Computed values

| compound | symmetry | case | functional | remark | result |
|---|---|---|---|---|---|
| zinc blende Al0.67Sc0.33N with Zn on 4.17% of the cation sites and Hf on 4.17% of the cation sites | - | stress-free, one quasi-random Al28Sc16Hf2Zn2N48 cell | r²SCAN+rVV10 | - | V per cation 23.74 Å^3 |
| monoclinic ZrO2 | P21/c | Cl on O's site next to N on O's site, charge +1, spin 1/2, on the O site with 3 Zr at a mean 2.09 Å and the O site with 3 Zr at a mean 2.09 Å, about C1 symmetry, nucleus: Zr with 5 O at 2.04 to 2.24 Å, 1 N at 2.16 Å and 1 Cl at 2.63 Å, 2.16 Å from the atom with the most spin | r²SCAN on HSE06 geometries | this charge is never the stable one; the isotropic part lacks core polarization; in a test radical the isotropic part was over 25% off the all-electron value | b(⁹¹Zr) (axial hf coupling, A∥ = a + 2b) -0.69 MHz |
| HfO<sub>2</sub>:Sr (6.25 cat%) in the monoclinic P21/c phase with compensating V_O on 3.12% of sites | - | in-plane cell vectors of the polar phase's (001) plane scaled by -2% biaxial strain, own orientation of lowest energy, one special quasi-random Hf<sub>30</sub>Sr<sub>2</sub>O<sub>62</sub> cell | HSE06 on r²SCAN+rVV10 geometries | not checked against measurements | HOMO energy relative to the polar Pca2_1 film, anion-aligned 0.03 eV; conduction band edge relative to that of the polar Pca21 film, with levels aligned at the anions -0.04 eV |
| V_O + N near the interface of amorphous Al<sub>2</sub>O<sub>3</sub> on beta-Ga<sub>2</sub>O<sub>3</sub>(-201) | - | a-Al<sub>2</sub>O<sub>3</sub> side of interface 2, d = 0.7 Å | HSE06 hybrid DFT | one site in one model; a lower structure may be missing; not checked against measurements | N binding energy at fixed charge state q = +2 (free-atom reference, positive = bound) 1.26 eV; binding energy (positive if bound) relative to a free N atom (Fermi level at mid-gap of β-Ga2O3) 1.79 eV |
| ScF3(100) at its fivefold site | - | reaction Sc(dmae)2* + F* + Hdmae(g) → Sc(dmae)3* + HF(g) (dmae = 2-dimethylaminoethoxide) at a top Sc atom (originally bonded to 5 F), 1.62 nm² cell | r²SCAN+rVV10 | not checked against measurements; a state may be metastable; crowded by its periodic images; includes a rearrangement of the surface | reaction energy of ligand uptake -0.42 eV |
| formation of [Ir(C<sub>5</sub>H<sub>7</sub>O<sub>2</sub>)(H<sub>2</sub>O)<sub>4</sub>]²⁺ and 2 H<sub>2</sub>O from [Ir(H<sub>2</sub>O)<sub>6</sub>]³⁺ and C<sub>5</sub>H<sub>7</sub>O<sub>2</sub>⁻ in aqueous solution | - | ligand, in any protonation state: acetylacetonate | PBE0-D3(BJ)/SMD//B3LYP-D4 with no outer waters | the same calculation in ωB97M-V/SMD missed its lab check; the method's mean absolute error on like measurements is 10.0 log units | log stability constant (log₁₀ K) at 25 °C 30.2 |
| B1 magnesia | - | manganese substituting for magnesium, charge +1, spin 2, about D4h symmetry, nucleus: Mg with 6 O at 2.07 to 2.12 Å, 2.99 Å from the atom with the most spin, mean of 4 alike | HSE06 hybrid DFT | the isotropic part lacks core polarization | principal value of A(²⁵Mg) with the lowest magnitude -0.13 MHz; ²⁵Mg HFC principal component A<sub>ii</sub> (middle in magnitude) -0.14 MHz; magnesium-25 hyperfine interaction along the principal axis of strongest coupling -0.68 MHz |
| the reaction cyclo[C(CCH2)CCHCHCH]* → cyclo[CCCHCHCH]* + CH2C* on Co/Si-terminated CoSi2(110) | - | - | harmonic transition-state theory on optB88-vdW//rev-vdW-DF2 | the same calculation in rev-vdW-DF2 missed its lab check on barriers; the surface itself rearranges; the barrier may be too low, as DFT didn't follow the whole path | log10(k<sub>rev</sub>/s⁻¹) at 300 °C, per site at unit coverages 1.0 |